Task: estimate the PBEsol result for N on O's site in MgO (Fm-3m) (neutral, 1 unpaired electron) (remark: sensitive to a small gap between the defect's levels).
Answer: N self-force constant along the softest principal axis 11.8 eV/Å², on-site force constant of N along the intermediate principal axis 13.7 eV/Å² and maximum principal value of the onsite force-constant tensor Φ_ii of the nitrogen atom 14.0 eV/Å²